[r²SCAN] clean Si(100)-p(2×2) buckled-dimer surface after addition of 3.4 H atoms per nm², recoil ejection of SiH from the surface, kick along the outward normal to the group SiH as a whole, which has 3 Si-Si bonds to the surface and whose Si lies 1.39 Å below the highest atom, 1.18 nm² cell at 0 K (remark: this method missed its lab check on differences between elements' cohesive energies): ΔE for removal of neutral SiH to infinity (all atoms frozen) = 6.95 eV
[r²SCAN] amorphous mixed oxide of indium, gallium and zinc in the atomic proportions 2:1:1, In atom (bonded to 4 O; to 5 O without the defect; 2.65 Å from the defect) at an O vacancy holding two H (charge 0; as two H on metals; the missing O was bonded to 4 In; nearest metals In at 1.9 Å, In at 2.4 Å, In at 2.6 Å, In at 3.5 Å and In at 3.6 Å) (remark: such values missed their lab check, which had only other elements; a learned potential made the glass; includes a lasting rearrangement of the glass): ¹¹⁵In quadrupolar coupling constant C_Q = -226 MHz, asymmetry parameter η of the electric field gradient tensor = 0.25
[ωB97M-V//ωB97X-D3(BJ)] dissociation of NbF₂Cl⁻ into NbF₂⁻ and Cl in the gas phase (remark: not checked against measurements; a ground state's spin is unsure): ΔE of dissociation at 0 K = 4.61 eV
[ωB97M-V//ωB97X-D3(BJ)] gas-phase unimolecular decomposition of the C(OH)₂ cation to the C(OH) cation and neutral OH (remark: not checked against measurements): ΔE of dissociation at 0 K = 3.57 eV
[HISS] 2H-AlN, zirconium substitutional on aluminum (Zr_Al), net spin 0 μB at charge +1 and 1 μB at charge 0 (remark: such values missed their lab check): emission bandwidth at 0 K for electron capture by a center of charge +1 = 0.51 eV, FWHM at 0 K of the luminescence from hole capture by a centre of charge 0 = 0.53 eV
[rev-vdW-DF2] adsorbed [Cu(acac)2] on the (111) surface of copper, acac: acetylacetonate: ΔE_ZPE upon adsorption = -0.07 eV, q_ads (Bader) = -0.69 e, work function shift on adsorption at 1 adsorbate per 1.41 nm² = -0.91 eV, ω_max of the adsorbate (harmonic) = 3099 cm⁻¹
[HSE06 on r2SCAN geometries] In₂O₃ (amorphous), In atom (neighbours O at 2.08, 2.11, 2.11, 2.15 and 2.21 Å; nearest metal In at 3.12 Å; 2.4 Å from the defect) at interstitial H (charge +1; as a hydroxyl; nearest metals In at 2.4 Å, In at 2.4 Å, In at 2.8 Å, In at 2.9 Å and In at 3.3 Å) (remark: such values missed their lab check, which had only other elements; a learned potential made the glass): ¹¹⁵In quadrupolar coupling constant C_Q = 291 MHz, asymmetry parameter η of the electric field gradient tensor = 0.55
[r²SCAN] Ni₂Si [Pnma, orthorhombic], interstitial carbon atom (Cᵢ): point-defect relaxation volume from a 192-site supercell calculation = 9.2 Å³, shortest defect–Si distance = 1.82 Å, Bader net charge of the carbon atom forming the defect = -2.02 e
[rev-vdW-DF2] clean W(110), ordered monolayer of the sulfonic acid C8H18O3S (R-SO3H → RSO3* + ½ H2, R = octyl), 3.54 molecules per nm², 1 per cell: number of tail bonds in the gauche conformation = 0 per cell, mean number of adsorbate–substrate bonds = 3 per molecule, mean d(O_mol–W_surf) = 2.26 Å
[r2SCAN-D4//ωB97X-D3(BJ)] the gas-phase dissociative electron attachment e⁻ + RhOI → RhI + O⁻ (remark: not checked against measurements): thermochemical reaction threshold ΔE(0 K) = 2.76 eV
[PBE0-D3(BJ)/SMD//B3LYP-D4 with no outer waters] the aqueous equilibrium [VO(H2O)5]²⁺ + Cl⁻ ⇌ [VOCl(H2O)4]⁺ + H2O (remark: the same calculation in ωB97M-V/SMD missed its lab check; the method's mean absolute error on like measurements is 8.8 log units): binding constant expressed as log10 K at 25 °C = 10.7
[r2SCAN+rVV10] single palladium adatom on suspended monolayer TiS₂ (1T polytype) without defects (remark: this method missed its lab check): E_b at the lowest-energy site, relative to the free atom (positive = bound) = 3.69 eV, E_TS − E_free atom for penetration through the sheet = -1.34 eV, E_f at the lowest-energy site (μ_Pd = bulk Pd) = 0.75 eV, transition-state energy of through-layer migration, bulk palladium as reference = 3.10 eV
[harmonic transition-state theory on optB88-vdW//rev-vdW-DF2] CHNH(ads) → CH(ads) + NH(ads) on Al₃Ta(110) with Al termination (remark: the same calculation in rev-vdW-DF2 missed its lab check on barriers): 200 °C forward rate constant, log10(k/s⁻¹) = 5.0, 300 °C forward rate constant, log10(k/s⁻¹) = 6.4, 400 °C forward rate constant, log10(k/s⁻¹) = 7.3, base-10 logarithm of the per-site reverse rate constant in s⁻¹ at 300 °C and unit coverages = -2.5
[ωB97M-V//ωB97X-D3(BJ)] H atom elimination upon electron attachment to isolated NH₂F yielding NHF⁻ as fragments held weakly together (remark: not checked against measurements): thermochemical reaction threshold ΔE(0 K) = 2.62 eV
[ωB97X-D3(BJ)] gaseous Si(CH3)3(N(CH3)2): electric dipole magnitude = 0.31 D
[HSE06] an O vacancy with added H near the interface of amorphous SiO2 on amorphous InGaZnO4, 6.4 Å into the amorphous InGaZnO4 from interface 1 (remark: one site in one model; one charge is only metastable; the glass itself may hold the carrier; the passivant doesn't stay bonded at the defect; includes a wider rearrangement of the stack; an unsure charge correction; this method missed its lab check): ε(+3/+1) − E_VBM, a-InGaZnO₄ = 3.07 eV